Task: estimate the r²SCAN+rVV10 result for a surface Cu atom (bonded to O; 1.2 Å below the adsorbate-free surface's top heavy atom) beside reacted AlMe2(OiPr) (split into C4H10AlO (on Cu and O) and CH3 (on O)) on bare Cu2O(111) (coverage 0.81 per nm²) (remark: another termination may be more stable; the surface is metastable, as it has a lower form; includes a rearrangement of the slab; other products may be lower).
Answer: bond length Cu-O 1.98 Å